With r2SCAN meta-GGA, we obtain for copper antimony ditelluride (Pnma, no. 62) a formation energy of -0.10 eV atom⁻¹.